1. trigonal Y3Rh9GeB2 [P-3m1, trigonal]: DFT (r2SCAN) magnetic moment per atom 0.09 μB/atom
2. orthorhombic CaMgNp2O8 [Cmmm, orthorhombic]: DFT (r2SCAN) magnetic moment per atom 0.00 μB/atom